## Y-substituted wurtzite Al0.67Sc0.33N (16.7% cation-site substitution), (0001) film at +1% biaxial strain, one quasi-random Al24Sc16Y8N48 cell, lowest unconstrained path found for polarization reversal in 48 formula units
r2SCAN+rVV10 results
V‡ per cation site: 25.07 Å^3
lattice parameter ratio c/a of the transition-state structure: 1.425
theoretical bandgap (at the transition state): 2.41 eV

## polar orthorhombic (Pca21) HfO2 with Sc on 12.5% of the cation sites and compensating vacancies on 3.12% of the O sites, (001) film at 0% biaxial strain, one quasi-random Hf28Sc4O62 cell
r2SCAN+rVV10 results
cell volume per cation: 33.08 Å^3
average polar anion displacement relative to the fluorite structure: 0.242 angstrom
mean in-plane stress (tensile positive): 0.0 GPa

## Mg-Si co-doped wurtzite Al0.67Sc0.33N with 4.17% Mg and 4.17% Si on the cation sites, stress-free, one quasi-random Al28Sc16Si2Mg2N48 cell, lowest unconstrained path found for polarization reversal in 48 formula units
r2SCAN+rVV10 results
V‡ per cation site: 23.34 Å^3
lattice parameter ratio c/a of the transition-state structure: 1.523
theoretical bandgap (at the transition state): 3.09 eV

## zb-AlN:Li,P with Li on 16.7% and P on 16.7% of cation sites, stress-free, one quasi-random Al32Li8P8N48 cell
r2SCAN+rVV10 results
cell volume per cation: 20.26 Å^3

## polar orthorhombic (Pca21) Hf0.5Zr0.5O2 with Gd on 12.5% of the cation sites and compensating vacancies on 3.12% of the O sites, (111) film at 0% biaxial strain, one quasi-random Hf14Zr14Gd4O62 cell, uniform polarization reversal with oxygen crossing the cation planes, through Pbcm
r2SCAN+rVV10 results
remark: 4f levels left out
V‡ per cation site: 34.01 Å^3
theoretical bandgap (at the transition state): 3.77 eV

## polar orthorhombic (Pca21) Hf0.5Zr0.5O2 with Zn on 3.12% of the cation sites and compensating vacancies on 1.56% of the O sites, (111) film at 0% biaxial strain, one quasi-random Zr16Hf15ZnO63 cell, lowest unconstrained path found for polarization reversal in 32 formula units
r2SCAN+rVV10 results
V‡ per cation site: 33.52 Å^3
theoretical bandgap (at the transition state): 4.37 eV

## zinc blende GaN with Fe on 8.33% of the cation sites, stress-free, one quasi-random Ga44Fe4N48 cell
r2SCAN+rVV10 results
remark: an electronic state is unsure
cell volume per cation: 22.69 Å^3
M_tot per cell (spin only, FM start): 20 μ_B

## wurtzite Al0.75Sc0.25N with Zn on 8.33% of the cation sites and Hf on 8.33% of the cation sites, stress-free, one quasi-random Al28Sc12Hf4Zn4N48 cell, uniform polarization reversal through the layered hexagonal structure
r2SCAN+rVV10 results
V‡ per cation site: 22.39 Å^3
lattice parameter ratio c/a of the transition-state structure: 1.282
theoretical bandgap (at the transition state): 1.81 eV

## Pca21 La:HfO2 (12.5% La on the cation sublattice, 3.12% compensating V_O on the O sublattice, dopants filling adjacent (001) cation planes in sequence), stress-free, Hf28La4O62 cell
r2SCAN+rVV10 results
remark: the polar phase is strongly distorted
cell volume per cation: 34.35 Å^3
average polar anion displacement relative to the fluorite structure: 0.236 angstrom

## wurtzite ZnO with Co on 4.17% of the cation sites, stress-free, one quasi-random Zn46Co2O48 cell, uniform polarization reversal through the layered hexagonal structure
r2SCAN+rVV10 results
V‡ per cation site: 22.39 Å^3
lattice parameter ratio c/a of the transition-state structure: 1.301

## Pca2₁ HfO2 with La on 6.25% and Ta on 6.25% of the cation sites, (001) film at -2% biaxial strain, one quasi-random Hf28La2Ta2O64 cell, uniform polarization reversal with the polar and spacer layers swapping roles
r2SCAN+rVV10 results
V‡ per cation site: 32.82 Å^3
theoretical bandgap (at the transition state): 4.28 eV

## antipolar Pbca ZrO2 co-doped with 3.12% Al on the cation sublattice and 1.56% Cl on the anion sublattice, stress-free, one quasi-random Zr31AlO63Cl cell
r2SCAN+rVV10 results
cell volume per cation: 33.75 Å^3

## Pbca-ZrO2 (antipolar orthorhombic polymorph), clamped to the polar phase's (011) plane at -1% biaxial strain, in its own lowest orientation
r2SCAN+rVV10 results
cell volume per cation: 33.36 Å^3
mean in-plane stress (tensile positive): -3.2 GPa

## Zn-Ge co-doped wurtzite GaN with 8.33% Zn and 8.33% Ge on the cation sites, stress-free, one quasi-random Ga40Zn4Ge4N48 cell, lowest unconstrained path found for polarization reversal in 48 formula units
r2SCAN+rVV10 results
V‡ per cation site: 23.22 Å^3
lattice parameter ratio c/a of the transition-state structure: 1.647
theoretical bandgap (at the transition state): 1.74 eV

## wurtzite Al0.75Sc0.25N with O on 6.25% of the anion sites and compensating vacancies on 2.08% of the cation sites, (0001) film at 0% biaxial strain, one quasi-random Al35Sc12N45O3 cell, lowest unconstrained path found for polarization reversal in 48 formula units
r2SCAN+rVV10 results
V‡ per cation site: 22.64 Å^3
lattice parameter ratio c/a of the transition-state structure: 1.564
theoretical bandgap (at the transition state): 3.61 eV

## polar orthorhombic (Pca21) HfO2 with Ba on 6.25% of the cation sites and compensating vacancies on 3.12% of the O sites, clamped to the polar phase's (111) plane at +2% biaxial strain, in its own lowest orientation, one quasi-random Hf30Ba2O62 cell
r2SCAN+rVV10 results
cell volume per cation: 34.30 Å^3
average polar anion displacement relative to the fluorite structure: 0.217 angstrom
mean in-plane stress (tensile positive): 3.1 GPa

## anion-doped polar o-ZrO2 with 1.56% of the anion sites occupied by C and 1.56% of the O sites vacant as charge compensation, stress-free, Zr32CO62 cell, uniform polarization reversal through the tetragonal structure
r2SCAN+rVV10 results
V‡ per cation site: 33.99 Å^3
theoretical bandgap (at the transition state): 3.10 eV

## antipolar o-HfO2 (Pbca) containing 6.25% Y and 6.25% Gd on a cation basis plus compensating V_O on 3.12% of the O sublattice, stress-free, one quasi-random Hf28Y2Gd2O62 cell
r2SCAN+rVV10 results
cell volume per cation: 33.74 Å^3

## Si-substituted wurtzite Al0.75Sc0.25N (cation-site fraction 6.25%) with compensating cation vacancies (cation-site fraction 2.08%), (0001) film at -2% biaxial strain, one quasi-random Al32Sc12Si3N48 cell, lowest unconstrained path found for polarization reversal in 48 formula units
r2SCAN+rVV10 results
V‡ per cation site: 22.13 Å^3
lattice parameter ratio c/a of the transition-state structure: 1.638
theoretical bandgap (at the transition state): 3.01 eV

## HfO2 (polar orthorhombic, No. 29) doped with Y on 3.12% of cation sites and H on 1.56% of anion sites, stress-free, one quasi-random Hf31YO63H cell, lowest unconstrained path found for polarization reversal in 32 formula units
r2SCAN+rVV10 results
V‡ per cation site: 32.99 Å^3
theoretical bandgap (at the transition state): 4.84 eV

## Pca2₁ HfO2 with Ca on 3.12% and Nb on 6.25% of the cation sites, stress-free, one quasi-random Hf29Nb2CaO64 cell, uniform polarization reversal through the tetragonal structure
r2SCAN+rVV10 results
V‡ per cation site: 33.26 Å^3
theoretical bandgap (at the transition state): 3.71 eV

## non-polar orthorhombic (Pbcn) HfO2 with N on 3.12% of the anion sites and H on 3.12% of the anion sites, stress-free, Hf32O60N2H2 cell
r2SCAN+rVV10 results
cell volume per cation: 36.47 Å^3

## Hf-doped layered hexagonal Al0.75Sc0.25N with charge-compensating cation vacancies (Hf on 6.25%, vacancies on 2.08% of cation sites), layers held flat, clamped to the wurtzite phase's (0001) plane at +2% biaxial strain, one quasi-random Al32Sc12Hf3N48 cell
r2SCAN+rVV10 results
cell volume per cation: 21.25 Å^3
ratio of the c to the a lattice parameter: 1.318
mean in-plane stress (tensile positive): -10.7 GPa

## polar orthorhombic (Pca21) HfO2 with Gd on 12.5% of the cation sites and compensating vacancies on 3.12% of the O sites, (001) film at -2% biaxial strain, one quasi-random Hf28Gd4O62 cell, uniform polarization reversal with the polar and spacer layers swapping roles
r2SCAN+rVV10 results
remark: includes an atom's hop to another site; 4f levels left out
V‡ per cation site: 32.99 Å^3
theoretical bandgap (at the transition state): 4.18 eV

## polar orthorhombic (Pca21) HfO2 with Gd on 6.25% of the cation sites and compensating vacancies on 1.56% of the O sites, (111) film at +1% biaxial strain, one quasi-random Hf30Gd2O63 cell, lowest unconstrained path found for polarization reversal in 32 formula units
r2SCAN+rVV10 results
remark: the saddle is unconfirmed; 4f levels left out
V‡ per cation site: 33.72 Å^3
theoretical bandgap (at the transition state): 4.43 eV

## polar orthorhombic (space group No. 29) Hf0.5Zr0.5O2 with Si on 3.12% of cation sites and uncompensated V_O on 3.12% of the O sublattice, stress-free, one quasi-random Zr16Hf15SiO62 cell, uniform polarization reversal with oxygen crossing the cation planes, through Pbcm
r2SCAN+rVV10 results
V‡ per cation site: 32.72 Å^3
theoretical bandgap (at the transition state): 2.04 eV

## polar orthorhombic (Pca21) HfO2 with Ca on 6.25% of the cation sites and compensating vacancies on 3.12% of the O sites, (111) film at +2% biaxial strain, one quasi-random Hf30Ca2O62 cell, uniform polarization reversal with the polar and spacer layers swapping roles
r2SCAN+rVV10 results
V‡ per cation site: 33.93 Å^3
theoretical bandgap (at the transition state): 4.37 eV

## zb-GaN:Ca,Ge with Ca on 4.17% and Ge on 4.17% of cation sites, stress-free, one quasi-random Ga44Ca2Ge2N48 cell
r2SCAN+rVV10 results
cell volume per cation: 23.04 Å^3

## antipolar orthorhombic (Pbca) HfO2 with S on 6.25% of the anion sites, stress-free, Hf32O60S4 cell
r2SCAN+rVV10 results
cell volume per cation: 34.07 Å^3

## wurtzite AlN with Ca on 16.7% of the cation sites and Zr on 16.7% of the cation sites, (0001) film at 0% biaxial strain, one quasi-random Al32Ca8Zr8N48 cell, lowest unconstrained path found for polarization reversal in 48 formula units
r2SCAN+rVV10 results
V‡ per cation site: 24.94 Å^3
lattice parameter ratio c/a of the transition-state structure: 1.594
theoretical bandgap (at the transition state): 2.27 eV

## antipolar orthorhombic Pbca Hf0.5Zr0.5O2 with cation fractions of 6.25% yttrium and 6.25% tantalum, clamped to the polar phase's (001) plane at -2% biaxial strain, in its own lowest orientation, one quasi-random Hf14Zr14Y2Ta2O64 cell
r2SCAN+rVV10 results
cell volume per cation: 33.45 Å^3
mean in-plane stress (tensile positive): 0.3 GPa

## wurtzite GaN with Zn on 8.33% of the cation sites and Ti on 8.33% of the cation sites, (0001) film at +2% biaxial strain, one quasi-random Ga40Zn4Ti4N48 cell, lowest unconstrained path found for polarization reversal in 48 formula units
r2SCAN+rVV10 results
V‡ per cation site: 23.81 Å^3
lattice parameter ratio c/a of the transition-state structure: 1.588
theoretical bandgap (at the transition state): 1.86 eV